Task: estimate the PBEsol result for a substitutional Y impurity (Y(C)) in cubic C in Fd3̄m, no. 227 (neutral charge state with 1 unpaired electron) (remark: from a small supercell, whose images affect the defect strongly; rough, as an atom is too loosely held to be harmonic; rough, as its distortion may be an artifact of one k-point).
Answer: on-site force constant of Y along the softest direction 19.1 eV/Å², intermediate principal on-site spring constant k_mid of yttrium 36.9 eV/Å² and maximum principal value of the onsite force-constant tensor Φii of the yttrium atom 49.7 eV/Å²